Computed values

formula  space group  case  method  result
Sr<sub>2</sub>Pt<sub>4</sub>Ga<sub>3</sub>Sb  P-4m2  121Sb nuclear gamma resonance (NGR) spectrum  r²SCAN  δ(Sb) relative to InSb 1.47 mm/s; signed quadrupole coupling constant (QCC) of Sb 4.90 mm/s; V<sub>zz</sub>(Sb) -11.2 ×10²¹ V/m²; EFG asymmetry parameter η at the Sb site 0.00
FeCm<sub>2</sub>SbO<sub>7</sub>  Imma  121Sb nuclear gamma resonance (NGR) spectrum  r²SCAN  δ(Sb) relative to InSb 7.70 mm/s; signed quadrupole coupling constant (QCC) of Sb -5.54 mm/s; V<sub>zz</sub>(Sb) 12.6 ×10²¹ V/m²; EFG asymmetry parameter η at the Sb site 0.31
La<sub>3</sub>CSb  Pm-3m  121Sb nuclear gamma resonance (NGR) spectrum  r2SCAN+rVV10  δ(Sb) relative to InSb 1.48 mm/s; signed quadrupole coupling constant (QCC) of Sb 0.00 mm/s
K<sub>2</sub>Sc<sub>2</sub>Sb<sub>2</sub>S  I4/mmm  121Sb nuclear gamma resonance (NGR) spectrum  r2SCAN+rVV10  δ(Sb) relative to InSb 0.95 mm/s; signed quadrupole coupling constant (QCC) of Sb 1.47 mm/s; V<sub>zz</sub>(Sb) -3.34 ×10²¹ V/m²; EFG asymmetry parameter η at the Sb site 0.00
Ni8Ga2Sb  C2/m  121Sb Mössbauer spectrum  r²SCAN  δ(Sb) relative to InSb 3.34 mm/s; signed quadrupole coupling constant (QCC) of Sb 2.79 mm/s; V<sub>zz</sub>(Sb) -6.36 ×10²¹ V/m²; EFG asymmetry parameter η at the Sb site 0.13
Cs2CdZnSb2  Ibam  121Sb Mössbauer spectrum  r2SCAN+rVV10  δ(Sb) relative to InSb 0.47 mm/s; signed quadrupole coupling constant (QCC) of Sb 2.92 mm/s; V<sub>zz</sub>(Sb) -6.67 ×10²¹ V/m²; EFG asymmetry parameter η at the Sb site 0.27
Y<sub>4</sub>SbAs<sub>2</sub>P  P2/m  121Sb nuclear gamma resonance (NGR) spectrum  r2SCAN+rVV10  δ(Sb) relative to InSb 1.40 mm/s; signed quadrupole coupling constant (QCC) of Sb 0.47 mm/s; V<sub>zz</sub>(Sb) -1.08 ×10²¹ V/m²; EFG asymmetry parameter η at the Sb site 0.85
Sr₂AlSbS₅  Cmc2₁  121Sb Mössbauer effect  r²SCAN  δ(Sb) relative to InSb -7.57 mm/s; signed quadrupole coupling constant (QCC) of Sb 7.66 mm/s; V<sub>zz</sub>(Sb) -17.5 ×10²¹ V/m²; EFG asymmetry parameter η at the Sb site 0.06
BaSc<sub>2</sub>Sb<sub>2</sub>O  P4/mmm  121Sb nuclear gamma resonance (NGR) spectrum  r2SCAN+rVV10  δ(Sb) relative to InSb 0.99 mm/s; signed quadrupole coupling constant (QCC) of Sb -2.88 mm/s; V<sub>zz</sub>(Sb) 6.56 ×10²¹ V/m²; EFG asymmetry parameter η at the Sb site 0.00
NbPd9Sb2  P4/mmm  121Sb Mössbauer spectrum  r²SCAN  δ(Sb) relative to InSb 1.00 mm/s
Zr<sub>2</sub>Sb<sub>2</sub>S<sub>7</sub>  Imm2  121Sb nuclear gamma resonance (NGR) spectrum  r2SCAN+rVV10  δ(Sb) relative to InSb -4.54 mm/s; signed quadrupole coupling constant (QCC) of Sb 9.53 mm/s; V<sub>zz</sub>(Sb) -21.7 ×10²¹ V/m²; EFG asymmetry parameter η at the Sb site 0.48
Co<sub>3</sub>Sn<sub>5</sub>Sb  P2/m  121Sb nuclear gamma resonance (NGR) spectrum  r²SCAN  δ(Sb) relative to InSb -0.47 mm/s; signed quadrupole coupling constant (QCC) of Sb -15.70 mm/s; V<sub>zz</sub>(Sb) 35.8 ×10²¹ V/m²; EFG asymmetry parameter η at the Sb site 0.78
Pd<sub>8</sub>B<sub>2</sub>Sb  C2/m  121Sb nuclear gamma resonance (NGR) spectrum  r²SCAN  δ(Sb) relative to InSb 1.48 mm/s; signed quadrupole coupling constant (QCC) of Sb -3.45 mm/s; V<sub>zz</sub>(Sb) 7.88 ×10²¹ V/m²; EFG asymmetry parameter η at the Sb site 0.72
Ba<sub>4</sub>SbI<sub>3</sub>  P2/c  121Sb nuclear gamma resonance (NGR) spectrum  r2SCAN+rVV10  δ(Sb) relative to InSb 1.10 mm/s; signed quadrupole coupling constant (QCC) of Sb 0.88 mm/s; V<sub>zz</sub>(Sb) -2.01 ×10²¹ V/m²; EFG asymmetry parameter η at the Sb site 0.49
Na<sub>2</sub>Sb(SO<sub>4</sub>)F<sub>3</sub>  Cmce  121Sb nuclear gamma resonance (NGR) spectrum  r²SCAN  δ(Sb) relative to InSb -6.38 mm/s; signed quadrupole coupling constant (QCC) of Sb 14.00 mm/s; V<sub>zz</sub>(Sb) -31.9 ×10²¹ V/m²; EFG asymmetry parameter η at the Sb site 0.29
Y<sub>3</sub>SbSe<sub>2</sub>  P-3m1  121Sb nuclear gamma resonance (NGR) spectrum  r2SCAN+rVV10  δ(Sb) relative to InSb 1.66 mm/s; signed quadrupole coupling constant (QCC) of Sb -1.07 mm/s; V<sub>zz</sub>(Sb) 2.44 ×10²¹ V/m²; EFG asymmetry parameter η at the Sb site 0.00
Pd7InSb2P2  I4/mmm  121Sb Mössbauer spectrum  r²SCAN  δ(Sb) relative to InSb -1.75 mm/s; signed quadrupole coupling constant (QCC) of Sb 3.80 mm/s; V<sub>zz</sub>(Sb) -8.66 ×10²¹ V/m²; EFG asymmetry parameter η at the Sb site 0.00
Y5Sb2P  Pnma  121Sb Mössbauer spectrum  r2SCAN+rVV10  δ(Sb) relative to InSb 1.88 mm/s; signed quadrupole coupling constant (QCC) of Sb 2.90 mm/s; V<sub>zz</sub>(Sb) -6.62 ×10²¹ V/m²; EFG asymmetry parameter η at the Sb site 0.49
MnSbTe  P3m1  121Sb nuclear gamma resonance (NGR) spectrum  r2SCAN+rVV10  δ(Sb) relative to InSb -1.96 mm/s; signed quadrupole coupling constant (QCC) of Sb -5.41 mm/s; V<sub>zz</sub>(Sb) 12.3 ×10²¹ V/m²; EFG asymmetry parameter η at the Sb site 0.00
NaSbPo<sub>2</sub>  C2/c  121Sb nuclear gamma resonance (NGR) spectrum  r2SCAN+rVV10  δ(Sb) relative to InSb -4.47 mm/s; signed quadrupole coupling constant (QCC) of Sb -4.88 mm/s; V<sub>zz</sub>(Sb) 11.1 ×10²¹ V/m²; EFG asymmetry parameter η at the Sb site 0.82
SnSbTeSe<sub>2</sub>  P2<sub>1</sub>/m  121Sb nuclear gamma resonance (NGR) spectrum  r2SCAN+rVV10  δ(Sb) relative to InSb -5.98 mm/s; signed quadrupole coupling constant (QCC) of Sb -0.93 mm/s; V<sub>zz</sub>(Sb) 2.13 ×10²¹ V/m²; EFG asymmetry parameter η at the Sb site 0.16
TiPd<sub>8</sub>Sb<sub>2</sub>  C2/m  121Sb nuclear gamma resonance (NGR) spectrum  r²SCAN  δ(Sb) relative to InSb 1.00 mm/s; signed quadrupole coupling constant (QCC) of Sb 3.21 mm/s; V<sub>zz</sub>(Sb) -7.32 ×10²¹ V/m²; EFG asymmetry parameter η at the Sb site 0.48
Ba<sub>6</sub>SbI<sub>3</sub>Br<sub>2</sub>  C2/m  121Sb nuclear gamma resonance (NGR) spectrum  r2SCAN+rVV10  δ(Sb) relative to InSb 1.05 mm/s; signed quadrupole coupling constant (QCC) of Sb 0.14 mm/s; V<sub>zz</sub>(Sb) -0.31 ×10²¹ V/m²; EFG asymmetry parameter η at the Sb site 0.28
RuSb<sub>2</sub>O<sub>6</sub>  P4<sub>2</sub>/mnm  121Sb nuclear gamma resonance (NGR) spectrum  r²SCAN  δ(Sb) relative to InSb 4.80 mm/s; signed quadrupole coupling constant (QCC) of Sb 1.75 mm/s; V<sub>zz</sub>(Sb) -3.99 ×10²¹ V/m²; EFG asymmetry parameter η at the Sb site 0.89
SrMn<sub>2</sub>Sb<sub>2</sub>  P-3m1  121Sb nuclear gamma resonance (NGR) spectrum  r2SCAN+rVV10  δ(Sb) relative to InSb 1.63 mm/s; signed quadrupole coupling constant (QCC) of Sb 0.73 mm/s; V<sub>zz</sub>(Sb) -1.67 ×10²¹ V/m²; EFG asymmetry parameter η at the Sb site 0.00
RbPbSbBr6  P312  121Sb Mössbauer spectrum  r2SCAN+rVV10  δ(Sb) relative to InSb -9.89 mm/s; signed quadrupole coupling constant (QCC) of Sb 0.03 mm/s; V<sub>zz</sub>(Sb) -0.069 ×10²¹ V/m²; EFG asymmetry parameter η at the Sb site 0.00
Pd<sub>15</sub>Zn<sub>4</sub>Sb  P4/mmm  121Sb nuclear gamma resonance (NGR) spectrum  r²SCAN  δ(Sb) relative to InSb 0.26 mm/s; signed quadrupole coupling constant (QCC) of Sb -0.83 mm/s; V<sub>zz</sub>(Sb) 1.90 ×10²¹ V/m²; EFG asymmetry parameter η at the Sb site 0.00
Cs<sub>2</sub>Sr<sub>2</sub>SbP  P4mm  121Sb nuclear gamma resonance (NGR) spectrum  r2SCAN+rVV10  δ(Sb) relative to InSb 1.23 mm/s; signed quadrupole coupling constant (QCC) of Sb -2.54 mm/s; V<sub>zz</sub>(Sb) 5.79 ×10²¹ V/m²; EFG asymmetry parameter η at the Sb site 0.00
Sc<sub>4</sub>SbAs<sub>2</sub>Se  P2/m  121Sb nuclear gamma resonance (NGR) spectrum  r²SCAN  δ(Sb) relative to InSb 1.40 mm/s; signed quadrupole coupling constant (QCC) of Sb -0.44 mm/s; V<sub>zz</sub>(Sb) 1.01 ×10²¹ V/m²; EFG asymmetry parameter η at the Sb site 0.50
Sc<sub>5</sub>AuSb<sub>2</sub>  Pbam  121Sb nuclear gamma resonance (NGR) spectrum  r²SCAN  δ(Sb) relative to InSb 1.84 mm/s; signed quadrupole coupling constant (QCC) of Sb -0.83 mm/s; V<sub>zz</sub>(Sb) 1.89 ×10²¹ V/m²; EFG asymmetry parameter η at the Sb site 0.05
Nd<sub>3</sub>SbO<sub>7</sub>  Cmcm  121Sb nuclear gamma resonance (NGR) spectrum  r²SCAN  δ(Sb) relative to InSb 7.84 mm/s; signed quadrupole coupling constant (QCC) of Sb -6.29 mm/s; V<sub>zz</sub>(Sb) 14.3 ×10²¹ V/m²; EFG asymmetry parameter η at the Sb site 0.29
Au<sub>4</sub>GaSnSb<sub>2</sub>  I4/mmm  121Sb nuclear gamma resonance (NGR) spectrum  r²SCAN  δ(Sb) relative to InSb -1.56 mm/s; signed quadrupole coupling constant (QCC) of Sb -1.50 mm/s; V<sub>zz</sub>(Sb) 3.42 ×10²¹ V/m²; EFG asymmetry parameter η at the Sb site 0.00